Calculated properties

rev-vdW-DF2 gives the band of the bend of OH bonded to In and Zn (mixed with the Ga-O stretch of O bonded to Ga and Si; the lower in wavenumber of 2 such; one mode per cell) at the reacting site after the step O-H* + O-SiH2(NEt2)* → (O)2SiH2* + HNEt2 (earlier: SiH2(NEt2)2 binds at O-H and loses NEt2 as HNEt2) on a-InGaZnO<sub>4</sub> terminated by OH at an areal density of 6.9 nm⁻² (supercell cross-section 1.2 nm²) (remark: not checked against measurements; one small patch, and a learned potential made the glass; the product may have lower forms; less sure, as it couples to atoms that were held) an IR intensity per cell with the field normal to the surface of 17 km/mol.
PBEsol predicts that the band of the rock of CH3 bonded to N (mixed with the rock of CH3 bonded to C; the lower in wavenumber of 2 such; 2 modes per cell) at the reacting site before the step O-Hf(NEtMe)(OH)2* + H2O → O-Hf(OH)3* + HNEtMe (earlier: Hf(NEtMe)4 binds at O-H and loses NEtMe as HNEtMe, then H2O replaces the grafted group's NEtMe with OH, releasing HNEtMe (twice)) on α-cristobalite SiO<sub>2</sub>(101) surface with 4.9 single silanol groups per nm² (supercell cross-section 1.6 nm²) (remark: not checked against measurements) has an IR intensity per cell with the field normal to the surface of 4.4 km/mol.
rev-vdW-DF2 gives the band of the antisymmetric Ru-C stretch of CH bonded to two C and Ru (one mode per cell) at the reacting site after the step O-H* + Ru(EtCp)(dmpd) → O-Ru(EtCp)* + Hdmpd (dmpd = 2,4-dimethylpentadienyl) on hydroxylated monoclinic HfO<sub>2</sub>(-111) slab carrying 2.3 bridging and 2.3 terminal OH groups per square nanometer (supercell cross-section 1.3 nm²) (remark: not checked against measurements; the product may have lower forms) an IR intensity per cell with the field normal to the surface of 0.1 km/mol.
rev-vdW-DF2 predicts that the band of the bend of CH bonded to two C and Pt (the 4th highest in wavenumber of 4 such; one mode per cell) at the reacting site after the step Pt(MeCp)Me3 → C9H15Pt* + H* (Pt(MeCp)Me3 dissociates at a C-H bond of the ring's methyl) on clean Ir(111) (supercell cross-section 1.0 nm²) (remark: not checked against measurements; the product may have lower forms) has an IR intensity per cell with the field normal to the surface of 3.0 km/mol.